Simulation summary

Q: What does DFT-PBEsol give for a (11-20)-oriented CuPt-type GaAs0.5Sb0.5 surface (8.3 Å film)?
A: The electron affinity is 4.01 eV.

Q: What does DFT (LDA) give for a (100)-oriented ordered InP0.8As0.2 surface [I-4m2] (4.2 Å film) (remark: doubtful: it includes the strain energy of another functional's geometry)?
A: The surface energy is 0.61 J/m2.

Task: estimate the DFT-PBEsol result for a (100)-oriented AlPb surface [C2/m] (21.1 Å film).
Answer: work function 3.94 eV

Task: estimate the DFT-PBEsol result for Pb3Cd2S3Te2 [R3m].
Answer: volume 26.1 Å³/atom

Task: estimate the DFT-PBE result for ordered Sc0.25In0.25Ga0.5N [P1] (remark: doubtful: it includes the strain energy of another functional's geometry).
Answer: energy of formation -0.59 eV/atom

Q: What does DFT-PBE give for an atomically thin sheet of ordered PbGeS0.5SeTe0.5 (remark: doubtful)?
A: The ionization energy is 4.40 eV.

Q: What does SCAN give for an atomically thin sheet of ordered W0.5Mo0.5Te2 [Pm] (2 layers) (remark: doubtful: it includes the strain energy of another functional's geometry)?
A: The cleavage energy is -0.05 J/m2.

Q: What does DFT-PBEsol give for a thin (001)-oriented layer of Hf2Au (about 12 Å thick)?
A: The density of states within about 0.2 eV of the Fermi level is 1.383 states/eV per atom.

Q: What does revPBE give for a (11-20)-oriented PtCoOSe surface [R3m] (4.7 Å film)?
A: The work function is 4.76 eV.

Q: What does DFT (r2SCAN) give for a (010)-oriented In2GaAs3 surface [Cc] (12.6 Å film)?
A: The theoretical band gap is 1.04 eV.

Task: estimate the DFT-PBE result for a (11-20)-oriented InAl2P3 surface [P3m1] (4.0 Å film).
Answer: surface energy 0.59 J/m2

Q: What does GLLB-SC give for hexagonal H2CdO2?
A: The theoretical smallest direct gap is 4.100 eV.